Simulation summary

an isolated pair of neutral P and Ir atoms, lowest electronic state found, head-on collision, by centre-of-mass energy by scalar-relativistic PBE0 (remark: not checked against measurements; lacks spin-orbit coupling, which matters here) => classical turning point at 1 eV 1.591 angstrom, classical turning point at 3 eV 1.543 angstrom, classical turning point at 10 eV 1.433 angstrom, classical turning point at 30 eV 1.268 angstrom, classical turning point at 100 eV 1.039 angstrom, classical turning point at 300 eV 0.814 angstrom
F_i in a-In-Ga-O (In:Ga = 1:2), site where it relaxes to a fluoride ion in the -1 charge state, F coordinated to Ga (1.95 Å) and In (2.13 Å), Fermi level at the CBM, relative to ½F₂ by HSE06 (remark: a learned potential made the glass; not checked against measurements; one site in one model) => charged-state formation energy (q = -1) -2.90 eV
dissociative electron attachment to gas-phase SbCl₂ yielding SbCl⁻ + Cl by r2SCAN-D4//ωB97X-D3(BJ) (remark: not checked against measurements) => E_th (thermochemical, 0 K) 1.81 eV
amorphous WO₃ surface bearing 4.1 OH groups per square nanometer, a model of the native oxide on W metal, reaction butanal → butanal* (bound by its C and its O), surface cell area 1.46 nm² by r2SCAN+rVV10 (remark: not checked against measurements; one patch of a glass that a learned potential made) => energy change of reaction from isolated reactants to adsorbed products -0.66 eV
CuAl₂ [I4/mcm], C_i-H_i defect pair, θ phase, 96-site supercell, C–H distance 2.95 Å, no common host neighbours, C coordinated by 4 Al and H by 2 Al by r2SCAN (remark: not checked against measurements) => binding energy of the complex (positive if association is favoured) 0.152 eV
amorphous Si3N4 with 4.3 NH2 and 4.3 NH per nm², Mo(CO)6 adsorbed on a full inhibitor layer of benzenethiol (bound by PhSH + NH2* → C6H5S* + NH3; 3.4 per nm²), 1.16 nm² cell, gas at 10 Pa by transition-state theory on optB88-vdW//r2SCAN+rVV10 (remark: not checked against measurements; one patch of a glass that a learned potential made; the slab has a lower form; with estimated vibrations) => log₁₀ of the equilibrium fractional surface coverage of the undissociated molecule at 250 °C, reactions excluded -7.8
amorphous ternary oxide containing gallium and zinc in a mole ratio of 2 to 1, Ga atom (with a share of the trapped electrons; neighbours O at 1.94, 1.94 and 2.23 Å; H at 1.76 Å; nearest metal Ga at 2.50 Å; 1.74 Å from the defect) at an O vacancy holding one H (charge -1; as H on metal; the missing O was bonded to 2 Ga and 2 Zn; nearest metals Ga at 1.1 Å, Ga at 1.7 Å, Zn at 2.5 Å, Ga at 3.2 Å and Zn at 3.4 Å) by HSE06 ΔSCF on r2SCAN geometries (remark: not checked against measurements; a learned potential made the glass; metals trap two of the electrons, and in HSE06 such forms are almost never as stable as charge +1; includes a lasting rearrangement of the glass; without the cell's charged background, about 0.2 eV higher per unit of positive charge) => Ga 2p binding energy relative to the average for gallium in the defect-free film -0.45 eV
bixbyite In₂O₃, Cd substitutional on In, substituting at Wyckoff site 24d with 6 O around it at a mean 2.19 Å, best-case growth environment for doping, Cd and In chemical potentials -1.54 and -2.98 eV versus their elemental reservoirs by r2SCAN with HSE06 band edges (remark: a lower state may be missing; not checked against measurements) => formation energy at the VBM for charge state -1 3.00 eV, energy of defect formation with the Fermi level at the gap centre 1.70 eV
SiHF₃* → SiF₃* + H* on C49 TiSi₂(021) (Si-terminated, a < c < b setting) by RPBE//rev-vdW-DF2 (remark: the saddle is mainly another motion than the bond's breaking) => activation energy from the adsorbed reactant 0.50 eV, transition-state energy relative to the gas-phase reactant 0.56 eV
Mo(110), with half a layer of O in threefold hollows (2×1), Al atom (bonded to 3 C, and to O of the surface) of intact adsorbed AlMe3, coverage 0.89 per nm² by r2SCAN+rVV10 (remark: at best metastable, as a reacted form is lower) => shortest Al–C bond length 1.95 angstrom, maximum bond distance r_max(Al–C) 2.17 angstrom, adsorbate–surface Al–O bond length 1.85 angstrom, z − z(top heavy atom of the adsorbate-free surface) 1.7 angstrom
splitting of CH₂NH₂* into co-products CH₂* and NH₂* on the (111) face of copper by RPBE//rev-vdW-DF2 (remark: not checked against measurements) => energy of reaction with all species adsorbed separately 0.67 eV
InGaZnO₄ quenched into the amorphous state at 270 K ps⁻¹, O atom (bonded to 2 In and 2 Zn; 3.94 Å from the defect) at interstitial H (charge +1; as a hydroxyl; nearest metals Ga at 2.4 Å, Zn at 2.4 Å, Zn at 2.6 Å, Zn at 2.9 Å and Zn at 3.2 Å) by r2SCAN (remark: such values missed their lab check; a learned potential made the glass) => ¹⁷O quadrupolar coupling constant C_Q 3.22 MHz, electric-field-gradient (EFG) asymmetry η 0.84
dissociation of an adsorbed C6 chain into CCCCC* and C* on the Si-terminated Mo₃Si(110) surface, chain-C6: a chain of bare carbon atoms by rev-vdW-DF2 => carbon–carbon distance in the transition structure (bond being broken) 2.11 angstrom, magnitude of the TS imaginary frequency with the slab atoms held fixed 240 cm-1, net charge on the adsorbate at the saddle point (Bader partitioning) -5.11 e, zero-point vibrational energy correction to the forward reaction barrier -0.06 eV
N₂ molecule at an interstitial site in amorphous InGaZnO with an In:Ga:Zn ratio of 3:1:1, site next to a void, relaxing at q = 0 to an N₂ molecule with no N–metal bonds, Fermi level at the CBM, referenced to gas-phase N₂ by HISS (remark: a learned potential made the glass; not checked against measurements; without dispersion; one site in one model) => charged-state formation energy (q = 0) 0.87 eV
polar o-phase (Pca21) HfO₂ (111) film with 5 layers of metal ions and vacuum on both sides, polar axis [001], NH occupying surface O sites at a coverage of 4 per 45 Å² on each face by LDA on r2SCAN+rVV10 geometries (remark: not checked against measurements; sensitive to the arrangement of H) => electron potential energy in vacuum outside the positive polar surface minus that outside the negative one -1.47 eV
amorphous SiO2 with 4.1 OH per nm², C atom (bonded to 3 H and C; C-C 1.52 Å; one of 2 alike) of intact adsorbed Hf(NEtMe)4, coverage 0.69 per nm² by PBEsol ΔSCF on r2SCAN+rVV10 geometries (remark: not checked against measurements; one small patch, and a learned potential made the glass; the surface is metastable, as it has a lower form; at best metastable, as a reacted form is lower) => C 1s XPS chemical shift with respect to C bonded to 3 H and one C in gaseous tetrakis(ethylmethylamido)hafnium -0.34 eV
gaseous P(SH)2, name: bis(sulfanyl)phosphorus by B2GP-PLYP-D3(BJ)//ωB97X-D3(BJ) (remark: not checked against measurements) => vertical IP 7.48 eV, adiabatic IE 7.34 eV, vertical electron affinity 0.78 eV, adiabatic electron affinity 1.63 eV, vertical detachment energy of the anion 2.01 eV
layered hexagonal AlN (layers constrained to be planar) doped with 18.8% Zn on the cation sublattice and charge-compensated by 6.25% vacancies on the N sublattice, zero external stress, random alloy modelled by one Al₃₉Zn₉N₄₅ SQS by HSE06 on r2SCAN+rVV10 geometries (remark: not checked against measurements) => E_VBM − E_VBM(wurtzite), aligned at the anions 0.59 eV, conduction-band offset relative to the wurtzite phase, aligned at the anions 0.00 eV
substitutional Ga at the Ru site 2.1 Å below the Al/Ru-terminated RuAl(110) surface by rev-vdW-DF2 => Ga height above the topmost atoms of the clean surface -1.96 angstrom, Ga displacement from the ideal lattice site 0.15 angstrom, Ga–Ru NN distance 2.64 angstrom, Ga–Al NN distance 2.68 angstrom, net Bader charge of Ga -0.19 e, maximum atomic displacement d_max in the host 0.34 angstrom
rock salt Zn0.67Mg0.33O with Ge on 2.08% of the cation sites and compensating vacancies on 2.08% of the cation sites, stress-free, one quasi-random Zn30Mg16GeO48 cell by LDA (remark: not checked against measurements) => unit-cell dimension a 4.193 angstrom
TiAlN₂ [I4₁/amd], Si diffusion by exchange with a vacancy, atomically ordered alloy, impurity substituting for nitrogen and paired with a vacant nitrogen site by r2SCAN (remark: this method missed its lab check; diffusion in real samples may be far faster) => activation energy for diffusion including the vacancy formation energy relative to N₂ 6.86 eV
Cu at the coincidence interface of Ru(0001) with TiN(001), one solute atom per 1.01 nm², matched at 16:11 surface cells, rotated by 4.3°, TiN strained by 3.1% and -0.2% by RPBE (remark: the same calculation in r2SCAN missed its lab check; an idealized interface, with no sites tried inside the TiN) => free-surface minus interface segregation energy per solute atom (Rice-Wang, negative = embrittling), with the solute on the TiN fracture surface 2.15 eV
Al in place of one Si atom 2.7 Å below the Si-terminated IrSi(011) surface, axes b < a < c by BEEF-vdW on rescaled rev-vdW-DF2 geometries (remark: the same calculation in rev-vdW-DF2 missed its lab check on pure metals) => ΔE_sub (Al from Al(s), Si to Si(s)) 0.02 eV, energy of segregation from the corresponding site 4.5 Å deep to this site (negative if favorable) -0.25 eV
one Au atom on a free-standing 1H-MoSe₂ monolayer with an Se tetravacancy, two adjacent sites vacant in both the top and bottom faces by RPBE on r2SCAN+rVV10 geometries (remark: the same calculation in r2SCAN+rVV10 missed its lab check) => adsorption energy at the most stable site, relative to the isolated atom (positive = bound) 1.91 eV, relative energy of the permeation transition state (reference: isolated atom) -0.24 eV, energy at the most stable site relative to an adatom on the pristine sheet -1.58 eV, saddle-point energy for permeation through the sheet, relative to an adatom on the pristine sheet 0.08 eV